Calculated properties

According to r2SCAN+rVV10, a free-standing (101) film of 6 cation layers cut from anatase (I41/amd) TiO2 (2×1 cell, bare, doped with 1 N for O and 1 F for O per 39 Å² cell, dopants in the middle layers) (remark: not checked against measurements) has a N solution energy with HF and NH3 as sources and H2O as sink of 1.523 eV per N and a doping-induced change in vacuum-level offset (absolute value) of 0.00 eV.